formula	space group	case	theory	remark	shortest Zn-Se bond (at the Zn core) [Å]	longest Zn-Se bond (at the Zn core) [Å]
ZnSe	F-43m	30° partial dislocation of Shockley type, Burgers vector 1/6⟨112⟩, line along ⟨110⟩, glide plane (111), lowest core structure found, dipole array with cores 19 Å apart	r²SCAN	not checked against measurements	2.36	2.52